At the hybrid DFT (HSE06) level, a neutral gallium-on-indium antisite defect in ordered In0.125Ga0.5Al0.375N (space group #6) (64-atom supercell) shows an average outward displacement of the defect's nearest neighbors of -0.149 Å and a maximum displacement of a host atom from its unrelaxed position of 0.156 Å. At the DFT (r2SCAN) level, a neutral missing calcium atom in Ca3LaY3Te8 (space group #166) (30-atom supercell) shows an average outward displacement of the defect's nearest neighbors of 0.013 Å and a maximum displacement of a host atom from its unrelaxed position of 0.056 Å. According to DFT (r2SCAN), a neutral missing manganese atom in MnCo2Ga4 (space group #123) (28-atom supercell) (remark: doubtful) has an average outward displacement of the defect's nearest neighbors of -0.074 Å and a maximum displacement of a host atom from its unrelaxed position of 0.144 Å. According to DFT (r2SCAN), a neutral zinc-on-rhodium antisite defect in Rh4CuZnGa2 (space group #123) (32-atom supercell) has an average outward displacement of the defect's nearest neighbors of 0.043 Å and a maximum displacement of a host atom from its unrelaxed position of 0.089 Å.